DFT results

Compound & Symmetry & System & Functional & Remark & E$_{vac}$ − E$_{F}$ [eV] \\
\hline
(1 0 0) Sc$_{4}$SiTe$_{3}$ surface & I4/mmm & 14.2 Å thin film & HSE06 & - & 3.27 \\
IrNi4Zn5 & P4/mmm & (110) surface, 6.2 Å film & LDA & - & 4.98 \\
(1 0 0) Ti$_{4}$Mo$_{3}$ surface & C2/m & 9.5 Å thin film & r²SCAN+SOC & - & 3.64 \\
PtIn$_{2}$ & - & (101)-oriented film, approximately 11 Å thick, with Ga on the outermost In sites & rev-vdW-DF2 & - & 4.54 \\
(1 0 0) MgInAl surface & P4/nmm & 9.3 Å thin film & HSE06 & - & 3.94 \\
Sc2SnN & R-3m & (11-20) surface, 6.5 Å film & PBEsol & - & 3.19 \\
(10$\bar{1}$0) Mg$_{6}$RhBi$_{2}$ surface & P$\bar{6}$2m & 7.0 Å thin film & r2SCAN & doubtful & 3.76 \\
NbInS$_{2}$ & - & (11$\bar{2}$0)-oriented film, approximately 8 Å thick, with V on the outermost Nb sites & PBEsol & - & 4.43 \\
MnAu$_{3}$ & - & (100)-oriented film, approximately 8 Å thick, with Pd on the outermost Au sites & PBEsol & - & 4.65 \\
Fe2HfSi2 & Pbcm & (010) surface, 10.4 Å film & PBEsol & doubtful & 4.22 \\
(1 1 0) RuCo$_{4}$Ni surface & Amm2 & 4.3 Å thin film & HSE06 & - & 4.29 \\
LaCuGa & P-62m & (10-10) surface, 18.2 Å film & optB86b-vdW & - & 3.00 \\
(1 0 0) Pt$_{8}$Al surface & I4/mmm & 4.1 Å thin film & r2SCAN & - & 5.20 \\
(0 1 0) Y$_{6}$PSe$_{3}$S$_{2}$ surface & C2/m & 5.9 Å thin film & r2SCAN & - & 2.50 \\
(1 1 1) CrRh$_{3}$ surface & Pm$\bar{3}$m & 6.5 Å thin film & r²SCAN+rVV10 & - & 4.90 \\
MgNi6Ge6 & P6/mmm & (10-11) surface, 3.8 Å film & HISS & - & 4.75 \\
(11$\bar{2}$0) Y$_{3}$Sb$_{2}$Se surface & P$\bar{3}$m1 & 6.4 Å thin film & r2SCAN & - & 3.53 \\
(1 1 0) Zr$_{2}$CoNiSb$_{2}$ surface & I$\bar{4}$2d & 8.5 Å thin film & BEEF-vdW & - & 4.25 \\
(1 0 0) TaCu surface & P4/nmm & 11.1 Å thin film & AM05 & - & 3.79 \\
(1 0 0) Y$_{2}$IrNi surface & P2$_{1}$/m & 10.4 Å thin film & optPBE-vdW & - & 3.02 \\
(10$\bar{1}$0) Ni$_{6}$Zn$_{2}$Ge surface & P$\bar{6}$2m & 11.7 Å thin film & PBEsol & - & 4.92 \\
(0001) Ca$_{3}$WN$_{3}$ surface & P6$_{3}$/m & 12.5 Å thin film & LDA & - & 2.13 \\
Ba3Au4 & - & (010) film, about 12 Å thick, with Cu for the outermost Au & HSE06 & - & 2.38 \\
(0001) Ti$_{3}$In$_{2}$ surface & R$\bar{3}$m & 4.9 Å thin film & HSE12s & doubtful & 4.35 \\
(0001) Ag$_{2}$Al$_{3}$ surface & R$\bar{3}$m & 10.8 Å thin film & OFR2 & - & 4.31 \\
NbPdZn2 & - & (110) film, about 8 Å thick (on the ordered crystal's own axes) & BLYP & - & 3.61 \\
Ta2NbAsP2 & Amm2 & (010) surface, 14.9 Å film & r²SCAN+D3(BJ)-ATM & - & 4.27 \\
(11$\bar{2}$0) Au$_{3}$Ag surface & P$\bar{6}$m2 & 5.7 Å thin film & r2SCAN & - & 4.78 \\
TaPdTe5 & Cmcm & sheet, 2 layers & rev-vdW-DF2 & - & 4.92 \\
(1 0 1) Pu$_{2}$Pd$_{2}$In surface & P4/mbm & 6.9 Å thin film & LDA & not the ground state & 3.53 \\
TaCo$_{2}$Ni & - & (100)-oriented film, approximately 9 Å thick, with Cu on the outermost Co sites & r2SCAN & doubtful & 4.59 \\
AuSnAs & - & (11$\bar{2}$0)-oriented film, roughly 8 angstroms thick, using the ordered phase's crystallographic axes, outermost gold atoms replaced by silver & r2SCAN & - & 4.36 \\